DFT results

AlB7N8 (space group #25)
functional: HSE06@PBE
calculated smallest valence-to-conduction band gap at the same k-point: 4.200 eV

Hf2ZrSiO8 (space group #3), on the lattice of Hf2ZrTiO8
functional: r2SCAN
calculated smallest valence-to-conduction band gap at the same k-point: 4.123 eV